Within DFT-PBEsol, the (10-10) surface of Co2GaGe2 (space group P-3m1) (no spin) is found to have a work function φ of 4.5 eV.
Within DFT (r2SCAN), the (011) surface plane of Y2Ru2Sn (space group Immm) is found to have a work function φ of 4.1 eV.
The (001) surface plane of ordered CuSe0.5S0.5 (space group I-42d) was studied in DFT-PBEsol, where its work function φ equals 5.6 eV.
Within DFT (r2SCAN), the (2-1-12) surface plane of K2Sc6Se9 (space group P-31m) is found to have a work function φ of 3.3 eV.
The (0001) surface plane of LiZr2TaC2O2 (space group R-3m) was studied in DFT (r2SCAN), where its work function φ equals 1.2 eV.
The (02-21) surface plane of RhPdBi2 (space group P-3m1) was studied in r²SCAN+rVV10, where its work function φ equals 4.3 eV.
Within DFT (r2SCAN), the (110) surface plane of TaV2O6 (space group P42/mnm) is found to have a work function φ of 5.1 eV.
The (0001) surface plane of ScB3C3 (space group R-3c) was studied in DFT (r2SCAN), where its work function φ equals 2.5 eV.
The (01-18) surface plane of CaZr3C2N2 (space group R-3m) was studied in DFT (r2SCAN), where its work function φ equals 3.2 eV.
Within DFT (r2SCAN), the (211) surface plane of Nb2WB2 (space group P4/mbm) is found to have a work function φ of 4.2 eV.
The (11-23) surface plane of Mg2Cu3Ga (space group R-3m) was studied in DFT (r2SCAN), where its work function φ equals 4.2 eV.
Within DFT (r2SCAN), the (20-21) surface of Re3B4 (space group P63/mmc) is found to have a work function φ of 4.9 eV.
The (10-10) surface of Cu4S3 (space group P63/m) was studied in DFT-PBEsol, where its work function φ equals 5.9 eV.
Within DFT-PBEsol, the (211) surface plane of antiperovskite Ca3AuN is found to have a work function φ of 2.5 eV.
The (130) surface plane of V3GaC (space group Cmcm) was studied in DFT (r2SCAN), where its work function φ equals 4.7 eV.
The (11-20) surface of Pd3Pb3Bi4 (space group R-3) was studied in r²SCAN+rVV10, where its work function φ equals 4.1 eV.